| formula | case | theory | remark | result |
|---|---|---|---|---|
| hydroxylated monoclinic ZrO2(-111) at 2.3 terminal OH nm⁻², 2.3 bridging OH nm⁻² and 2.3 H2O nm⁻² | etch step *Zr + *OH + HF(g) + HF(g) → *Zr-F + HF(g) + H2O(g) (HF turning OH into H2O, with a second HF as the proton's relay), 1.33 nm² slab model | RPBE//r2SCAN+rVV10 | not checked against measurements | E_coads (both molecules before reaction, negative when bound) -0.69 eV; ΔE_rxn with reactants and products at infinite separation -0.57 eV |
| Si0.5Ge0.5(100) with each Si–Ge dimer capped by OH at Si and H at Ge, alternating sides along the row | etch step (*Ge)2(*GeH)Si(OH) + H2O(g) + H2O(g) → (*Ge)(*GeH)Si(OH)2 + *GeH + H2O(g) (H2O breaking the Si-Ge back bond, with a second H2O as the proton's relay), cleavage of the 2.39 Å bond of the Si initially coordinated by O at 1.66 Å and Ge at 2.39, 2.39 and 2.46 Å, cell area 1.22 nm² | HSE06-D3(BJ)//r2SCAN+rVV10 | not checked against measurements; one random arrangement of the alloy | E_coads (both molecules before reaction, negative when bound) -1.26 eV; ΔE_rxn with reactants and products at infinite separation -0.26 eV; reaction energy from separated reactants to separated products at the most favorable site found -0.35 eV; energy of the adsorbed products relative to the separated reactants -0.74 eV; energy required to desorb the volatile reaction product 0.48 eV |
| fluorinated α-Al2O3(1-102) with 8.2 terminal and 8.2 bridging F per nm² | etch step *AlF + *O + HF(g) + HF(g) → *AlF-F + *O-H + HF(g), where F is shared with Al (HF splitting its H-F bond over AlF and O, with a second HF as the proton's relay), at a site with one Al that starts bonded to O at 1.83, O at 1.85, O at 1.88, O at 1.94, O at 2.00 and F at 1.93 Å, 1.22 nm² cell | rev-vdW-DF2//r2SCAN+rVV10 | not checked against measurements; the surface is metastable, as it has a lower form | E_coads (both molecules before reaction, negative when bound) -1.99 eV |
| α-cristobalite SiO2(101) surface with a single-silanol density of 4.9 nm⁻² | reaction O-SbCl2* + H2O + H2O → O-SbCl(OH)* + HCl + H2O (co-reactant's ligand exchange; following O-H* + SbCl3 → O-SbCl2* + HCl; the grafted Sb is bonded to one O of the surface), lateral cell area of 1.63 nm² | ωB97M-V//r2SCAN+rVV10 with a CCSD(T) cluster correction | not checked against measurements | pre-reaction co-adsorption energy of both molecules, negative for binding -1.15 eV; energy of the separated products relative to the separated reactants 0.53 eV; reaction energy ΔE, separated reactants → adsorbed products (before desorption) -0.56 eV; ΔE_des for release of both gas-phase products 1.09 eV |
| (0001) surface of β-Si3N4 terminated by NH2 (6.0 nm⁻²) and NH (6.0 nm⁻²) | etch step (*N)2(*NH)Sn(NH2) + HF(g) + H2O(g) → (*N)2(*NH)SnF + H2O(g) + NH3(g) (HF replacing NH2, with H2O as the proton's relay; Sn in place of the reacting Si atom), 1.50 nm² slab model | HSE06-D3(BJ)//r2SCAN+rVV10 | not checked against measurements; a proton is already shared or passed in the adsorbed state | E_coads (both molecules before reaction, negative when bound) -1.37 eV |
| zinc-blende ZnS(110), with one H2S for each top Zn, a third of them split into SH and H | etch step *Zn + *SH + HCl(g) + H2O(g) → *Zn-Cl + H2O(g) + H2S(g) (HCl turning SH into H2S, with H2O as the proton's relay), 1.22 nm² cell | r2SCAN+rVV10 | not checked against measurements; the reference surface relaxed to a lower form | E_coads of both molecules before reaction (negative if bound) -0.78 eV; ΔE (separated reactants → separated products) -0.38 eV; reaction energy from the separated reactants to the separated products, at the best site found -0.39 eV; reaction energy before product desorption, relative to the separated reactants -0.37 eV |
| (0001) surface of GaN with an Cl : top-Ga ratio of 3 : 4 | etch step *GaCl + *N + HF(g) + H2O(g) → *GaCl-F + *N-H + H2O(g), where F is shared with Ga and Ga (HF splitting its H-F bond over GaCl and N, with H2O as the proton's relay), N site with initial N–Ga bond lengths of 1.93, 1.94, 1.95 and 1.98 Å, cell area 1.05 nm² | ωB97M-V//r2SCAN+rVV10 | not checked against measurements; other bonds change too; the polar slab has an unscreened field | E_coads of both molecules before reaction (negative if bound) -1.28 eV |
| (111)-oriented Si with 100% of its top-layer atoms carrying one CH3 apiece | etch step (*Si)3Si(CH3) + HF(g) + HF(g) → (*Si)3SiF + CH4(g) + HF(g) (HF replacing CH3, with a second HF as the proton's relay), 1.15 nm² slab model | HSE06-D3(BJ)//r2SCAN+rVV10 | not checked against measurements | E_coads (both molecules before reaction, negative when bound) -0.47 eV; ΔE_rxn with reactants and products at infinite separation -1.26 eV; energy of the adsorbed products relative to the separated reactants -1.68 eV; ΔE_des for removal of both gas-phase products 0.43 eV |